When the fluorine-silicon pair (F_O–Si_Zr) in baddeleyite (zirconium(IV) oxide) (charge 0, spin 1/2, on the O site with 4 Zr at a mean 2.21 Å, about C1 symmetry, nucleus: F with 3 Zr at 2.21 to 2.33 Å and 1 O at 2.48 Å, part of the defect, 2.76 Å from the atom with the most spin) is calculated with PBEsol on HSE06 geometries (remark: this charge is never the stable one), the Voronoi atomic spin population ρ is 0.049 electrons.